{"formula": "W-Mo compound W6Mo", "sg": "C2/m", "case": "(100) surface, 9.0 Å film", "xc": "LDA", "E_vac − E_F [eV]": 4.5}
{"formula": "Sc4Ni2GaGe4", "sg": "C2/m", "case": "(110) surface, 11.4 Å film", "xc": "HSE06", "E_vac − E_F [eV]": 3.4}
{"formula": "Ta-Mo-Pt compound Ta5Mo4Pt", "sg": "P4/mmm", "case": "(110) surface, 6.8 Å film", "xc": "PBEsol", "E_vac − E_F [eV]": 4.8}
{"formula": "Ta-Cu-Al compound TaCu2Al", "sg": "P4mm", "case": "(110) surface, 8.0 Å film", "xc": "PBEsol", "E_vac − E_F [eV]": 4.5}
{"formula": "V3Mo2Rh", "sg": "P4/mmm", "case": "(101) surface, 5.7 Å film", "xc": "LDA", "E_vac − E_F [eV]": 3.6}
{"formula": "chromium arsenide CrAs2", "sg": "Cmc21", "case": "(010) surface, 11.3 Å film", "xc": "HSE06", "E_vac − E_F [eV]": 5.3}
{"formula": "magnesium rhodium selenide MgRh4Se8", "sg": "F-43m", "case": "(001) surface, 5.2 Å film", "xc": "HSE06", "E_vac − E_F [eV]": 5.3}
{"formula": "Ag5In4", "sg": "P-1", "case": "(010) surface, 9.1 Å film", "xc": "r²SCAN", "E_vac − E_F [eV]": 4.2}
{"formula": "strontium iridium cobalt silicide SrIrCoSi2", "sg": "I-4m2", "case": "(100) surface, 4.0 Å film", "xc": "PBEsol", "E_vac − E_F [eV]": 3.8}
{"formula": "Y2PtSi", "sg": "P21/m", "case": "(001) surface, 14.6 Å film", "xc": "PBEsol", "E_vac − E_F [eV]": 2.4}
{"formula": "Ag2CuSbSe4", "sg": "I-42m", "case": "(100) surface, 5.7 Å film", "xc": "rev-vdW-DF2", "E_vac − E_F [eV]": 5.0}
{"formula": "YCoRuGe2", "sg": "I-4m2", "case": "(100) surface, 4.0 Å film", "xc": "PBEsol", "E_vac − E_F [eV]": 4.4}